First-principles data

PBEsol run on CaZr2N3 [Immm] finished: resistivity at 300 K of a square wire 8 nm wide = 33.7 μΩ cm
an independent-particle absorption spectrum (r2SCAN+rVV10, shifted to HSE06's gap) run on Ba2S3 [Ibam] finished: electronic permittivity by independent particles = 4.32, Abbe number = 14.9, spread of the onset of absorption between polarisations = 0.56 eV, theoretical height of the onset of absorption above the band gap = 0.25 eV
PBEsol run on Sr2CoNbO6 [Fm-3m], temperature: 300 finished: lattice thermal conductivity in its best direction at 300 K by the Boltzmann equation in PBEsol = 7.41 W/(m K), lattice thermal conductivity in its worst direction at 300 K by the Boltzmann equation in PBEsol = 7.41 W/(m K), ratio of the best direction's lattice thermal conductivity to the worst's at 300 K by the Boltzmann equation in PBEsol = 1.00, mean lattice thermal conductivity with one isotope of each element at 300 K by the Boltzmann equation in PBEsol = 7.42 W/(m K), mean width of the phonons, as a share of their frequency, in PBEsol at 300 K = 2.1 %, free path beyond which half of the heat is carried at 300 K by the Boltzmann equation in PBEsol = 5.9 nm
PBEsol run on Nb2AsP [P-6m2] finished: formation energy = -0.92 eV/atom